Calculated properties

Y-substituted polar orthorhombic HfO₂ with Y on 6.25% of cation sites and 1.56% of the O sites vacant to compensate it, (001) thin film, in-plane biaxial strain -3%, one Hf₃₀Y₂O₆₃ quasirandom supercell, homogeneous ferroelectric switching along the polar/spacer layer-exchange path
functional: r2SCAN
remark: the same calculation in r2SCAN+rVV10 missed its lab check; real films switch at far lower fields
E_c (intrinsic, max. path slope, forward): 15.2 MV/cm
intrinsic coercive field from the maximum slope of the switching path, backward: 11.7 MV/cm

Si(100) 2×1 with both atoms of every dimer bearing one F, etch step (*Si)SiF3 + Br(g) → *Si• + SiBrF3(g) (Br• breaking the last Si-Si back bond; once the site has reacted with 2 F2), lateral cell area of 1.18 nm²
functional: rev-vdW-DF2//r2SCAN+rVV10
remark: not checked against measurements; without the halogen atom's spin-orbit coupling
adsorption energy before reaction (negative if bound): -0.18 eV
E_rxn, isolated reactants to isolated products: -1.75 eV